tetragonal CsKCdSe2 in P-4m2, no. 115 by vdW-DF-C09 → C33 50.15 GPa, C44 4.00 GPa, ν_H 0.383, longitudinal acoustic velocity (polycrystalline average) 2.940 km s⁻¹, polycrystalline transverse sound velocity 1.282 km s⁻¹, θ_D from the mean sound velocity 132.3 K